Formula; Space group; Functional; Remark; Result
Ga5AlPAs5; No. 156; rev-vdW-DF2; -; direction-averaged hole mass m_h (harmonic mean) 0.117 m_0
Sc4S3O3; No. 5; GGA-PBEsol; -; "direction-averaged hole mass m_h (harmonic mean) 0.647 m_0; arithmetic mean of the Voigt and Reuss shear moduli 48.85 GPa; aggregate Young's modulus Y (VRH) 125.8 GPa; Voigt-Reuss-Hill Poisson ratio ν_VRH 0.288; polycrystalline longitudinal sound velocity 7.143 km s⁻¹"
ordered Cd0.75Hg0.25S0.25Te0.75; No. 156; SOGGA11; -; "direction-averaged hole mass m_h (harmonic mean) 0.280 m_0; arithmetic mean of the Voigt and Reuss shear moduli 12.51 GPa; aggregate Young's modulus Y (VRH) 32.91 GPa; elastic modulus C11 49.29 GPa; elastic modulus C12 24.13 GPa"
CaMg2CdO4; No. 65; v2-sregTM; doubtful; direction-averaged hole mass m_h (harmonic mean) 0.933 m_0
BeHg2Se3; No. 36; HISS; -; direction-averaged hole mass m_h (harmonic mean) 0.281 m_0
ordered Sc0.875Al0.125N; No. 139; r²SCAN; -; direction-averaged hole mass m_h (harmonic mean) 0.360 m_0
BaAl2Se4; No. 97; TASK; doubtful; direction-averaged hole mass m_h (harmonic mean) 1.702 m_0
ZrRuFeSi; No. 216; r²SCAN+rVV10; -; direction-averaged hole mass m_h (harmonic mean) 0.285 m_0
potassium hexafluorotantalate; No. 166; TASK; -; direction-averaged hole mass m_h (harmonic mean) 3.789 m_0
Cu2MgGeTe4; No. 121; LMBJ; -; direction-averaged hole mass m_h (harmonic mean) 0.244 m_0
Sc2YGaN4; No. 160; GGA-PBEsol; -; "direction-averaged hole mass m_h (harmonic mean) 0.648 m_0; arithmetic mean of the Voigt and Reuss shear moduli 102.0 GPa; aggregate Young's modulus Y (VRH) 261.6 GPa; elastic modulus C11 369.0 GPa; elastic modulus C12 132.5 GPa"
ordered In0.75Ga0.25Se0.5S0.5; No. 8; optB88-vdW; -; direction-averaged hole mass m_h (harmonic mean) 0.390 m_0